Computed values

cubic NiFeZr4Ru3Te4 [P-43m] by r2SCAN+rVV10 => formation energy -0.53 eV atom⁻¹
trigonal Ti9O4N7 [P-3m1] by r²SCAN => formation energy -2.30 eV atom⁻¹
triclinic NiGa3V4O16 [P-1] by r2SCAN+U => formation energy -2.12 eV atom⁻¹
RbLaO2 [R-3m] by r²SCAN => formation energy -2.83 eV atom⁻¹
hexagonal SnNb3O6 [P63/mcm], spin polarization neglected by r²SCAN => formation energy -2.32 eV atom⁻¹
epsilon-In2S3 by GGA-PBEsol => formation energy -0.58 eV atom⁻¹; vs experiment: In2S3 (I41/amd): formation enthalpy = -0.737 eV/atom (298 K)
monoclinic K6Bi2O [C2/c] by r2SCAN+rVV10 => formation energy -0.74 eV atom⁻¹
tetragonal CoPt2Al2 [I4/mmm] by r²SCAN => formation energy -0.73 eV atom⁻¹